Computed values

wurtzite GaN, N–Si complex (N_i–Si_Ga), charge 0, Cs symmetry, local vibrational mode: the 4th highest of 11, mainly a stretch of N-Si by r2SCAN → harmonic vibrational frequency shift on substituting ³⁰Si for the defect's ²⁸Si -5.1 cm-1, ν_harm(¹⁵N) − ν_harm(¹⁴N) for substitution of one N at a distance of 1.77 Å from the defect Si -16.9 cm-1
N_O in amorphous In-Zn oxide (In:Zn = 2:1), relative to half a molecule each of N2 and O2, electron chemical potential at the CBM, O site originally bonded to In at 2.09, 2.09 and 2.12 Å by HSE06 (remark: a learned potential made the glass; not checked against measurements, and a related check on crystals missed; one site in one model; includes a lasting rearrangement of the glass) → E_form, charge state -1 4.48 eV
AlF on the Al-terminated (110) surface of Al3Ta by r2SCAN+rVV10//rev-vdW-DF2 (remark: the same calculation in rev-vdW-DF2 missed its lab check) → surface binding energy of the adsorbate, Eb (negative if bound) -1.65 eV, formation energy referenced to solid Al and gas-phase HF and H2 -1.20 eV
amorphous InGaZnO4 (cooled at 270 K/ps), In atom (bonded to 4 O and 1 H; to 5 O without the defect; 2.23 Å from the defect) at an O vacancy holding one H (charge +1; as H on metal; the missing O was bonded to 2 In, 1 Ga and 1 Zn; nearest metals Ga at 1.8 Å, In at 2.2 Å, In at 2.3 Å, Zn at 2.4 Å and In at 3.6 Å) by LAK on r2SCAN geometries (remark: such values missed their lab check, which had only other elements; a learned potential made the glass; the sign means little, as η is near 1) → C_Q (e²qQ/h) of ¹¹⁵In -122 MHz
isolated Al atom on free-standing monolayer 1H-MoS2 containing a tilt grain boundary of misorientation angle 21.8° made of 5- and 7-membered rings with Mo-Mo homoelemental bonds by r2SCAN+rVV10 (remark: not checked against measurements; the top is a crossing of two electronic states; assumes that the spin changes freely; leaving the opening costs more) → activation energy for penetration of the sheet from its lowest-energy site 0.46 eV
Hf0.5Zr0.5O2:Ga (Pca2₁, 12.5% cation-site substitution, 3.12% of O sites vacant for charge balance), stress-free, Hf14Zr14Ga4O62 SQS supercell, one configuration by LDA (remark: not checked against measurements) → a-axis lattice parameter 5.192 angstrom, b-axis lattice constant 4.975 angstrom, c 5.014 angstrom
Ta2N (P-31m), vacancy-mediated migration of Co, occupying the Ta lattice site, associated with a missing Ta atom by r2SCAN (remark: not checked against measurements; a lower path may be missing; activation energies built on it missed their lab check) → migration barrier within the (001) plane 3.22 eV, upper-bound activation energy for migration in three dimensions 3.34 eV, highest saddle-point energy for solute jumps, relative to the most stable solute–vacancy pair 1.45 eV
wurtzite ZnO, vacancy–Cu complex (V_O–Cu_Zn), charge +2, spin 1/2, about Cs symmetry, nucleus: O with 1 Cu at 1.89 Å and 3 Zn at 1.99 to 2.02 Å, 1.89 Å from the atom with the most spin by DD-PBE0 on HSE06 geometries → isotropic ¹⁷O HFCC -43.0 MHz, anisotropic ¹⁷O hyperfine coupling constant b (A∥ = a + 2b) -19.8 MHz, electric quadrupole interaction constant eQV_zz/h of O-17 -2.71 MHz, net spin within the atom's Voronoi cell 0.113 electrons